{"formula": "clean (100)-oriented TiN surface", "case": "reaction [C5H7O2]* + Mo(cht)(CO)3 → [C5H7O2]Mo(cht)(CO)2* + CO (Mo(cht)(CO)3 = tricarbonyl(cycloheptatriene)molybdenum) at a full inhibitor layer of acetylacetone (enol) (bound by Hacac → C5H7O2* + ½ H2; 3.4 per nm²), less one molecule per cell,, simulation cell cross-section 1.78 nm²", "xc": "r2SCAN+rVV10", "remark": "a spectator ligand has slipped on or left its metal", "q_Bader of the reacting O atom at the transition state [e]": -1.23, "q_Bader of the reacting Mo atom at the transition state [e]": 1.45, "q_Bader of the reacting C atom at the transition state [e]": 0.95}
{"formula": "aminated m-HfO₂(001) with 3.8 bridging NH₂/nm² and 3.8 bridging OH/nm²", "case": "reaction C4H9S* + H* → BuSH at a full inhibitor layer of butanethiol (bound by BuSH + NH2* → C4H9S* + NH3; 3.8 per nm²), simulation cell cross-section 1.06 nm²", "xc": "r2SCAN+rVV10", "remark": "the slab has a lower form", "q_Bader of the reacting O atom at the transition state [e]": -1.27, "q_Bader of the reacting H atom at the transition state [e]": 0.31, "q_Bader of the reacting S atom at the transition state [e]": -0.42}
{"formula": "methylated amorphous SiO2 (a model of SiOCH), with 2.8 Si-CH3 and 1.4 OH per nm², carrying the product of O-H* + MoCp2H2 → O-MoH2(C5H5)* + CpH", "case": "reaction MoH2(C5H5)* + H2 → MoH3(C5H5)* + H* (with that H on an atom that held the fragment), simulation cell cross-section 1.45 nm²", "xc": "r2SCAN+rVV10", "remark": "one patch of a glass that a learned potential made; the slab may have a lower form", "q_Bader of the reacting O atom at the transition state [e]": -1.47, "q_Bader of the reacting Mo atom at the transition state [e]": 1.43}
{"formula": "amorphous MoO₃ surface bearing 4.1 OH groups per square nanometer, a model of the native oxide on Mo metal", "case": "reaction MoCl5 → MoCl4* + Cl* at a full inhibitor layer of bis(dimethylamino)dimethylsilane (bound by SiMe2(NMe2)2 + H* → SiC4H12N* + C2H7N; 2.0 per nm²), simulation cell cross-section 1.46 nm²", "xc": "r2SCAN+rVV10", "remark": "an unconfirmed saddle; one patch of a glass that a learned potential made", "q_Bader of the reacting O atom at the transition state [e]": -0.97, "q_Bader of the reacting Cl atom at the transition state [e]": -0.60}
{"formula": "amorphous Al2O3 with 7.2 OH per nm²", "case": "reaction GaCl3 → GaCl2* + Cl* at a full inhibitor layer of aniline (bound by aniline + OH* → C6H6N* + H2O; 4.5 per nm²), 1.11 nm² cell", "xc": "r2SCAN+rVV10", "remark": "one patch of a glass that a learned potential made; the slab has a lower form", "q_Bader of the reacting O atom at the transition state [e]": -1.62, "q_Bader of the reacting Al atom at the transition state [e]": 2.58, "q_Bader of the reacting Ga atom at the transition state [e]": 1.70, "q_Bader of the reacting Cl atom at the transition state [e]": -0.63}